DFT results

formula	symmetry	theory	remark	result
K$_{2}$GeCl$_{6}$	I4/m	PBEsol+D3	doubtful; without LO-TO splitting	highest-frequency Γ mode without LO–TO splitting 315 1/cm
MoNb$_{2}$Se$_{4}$Te$_{2}$	P$\bar{6}$m2	r2SCAN+rVV10	-	electronic DOS in a window of about ±0.2 eV centered on the Fermi energy 0.770 states/eV per atom